DFT results

compound; system; method; remark; log10 of the rate constant in s⁻¹ for reaction from the adsorbed state at 25 °C; log10 of the rate constant in s⁻¹ for reaction from the adsorbed state at 250 °C; log10 of the rate constant in s⁻¹ for reaction from the adsorbed state at 600 °C
hydroxylated α-cristobalite SiO2(101) (4.9 OH/nm², single silanols); etch step (*O)3Si(NH2) + H2O(g) → (*O)2Si(NH2)(OH) + *OH (H2O breaking the Si-O back bond), simulation cell of 1.63 nm²; transition-state theory on rev-vdW-DF2//r2SCAN+rVV10; r2SCAN+rVV10 missed its lab check on barriers; -16.3; -4.0; 2.5